Simulation summary

We ran r²SCAN on monoclinic La4In2S (No. 12) and found that its volume is 32.4 Å^3/atom. We ran r2SCAN+rVV10 on hexagonal Rb2K3AuP2 (No. 194) and found that its volume is 33.2 Å^3/atom. We ran r²SCAN on tetragonal Li7CrN4 (No. 137) and found that its volume is 8.9 Å^3/atom. When tetragonal La3GdCu2O8 (No. 99) is calculated with r2SCAN+U, the volume is 14.0 Å^3/atom. We ran r²SCAN on hexagonal La3Mg2Rh3 (No. 193) and found that its volume is 22.7 Å^3/atom. We ran r²SCAN on monoclinic La3PO3 (No. 12) and found that its volume is 20.7 Å^3/atom. We ran r2SCAN+rVV10 on triclinic C14H24CuN2O10S4 (No. 2) and found that its volume is 9.7 Å^3/atom. We ran r²SCAN on Hf2ZrIn (P4/mmm) and found that its volume is 21.8 Å^3/atom.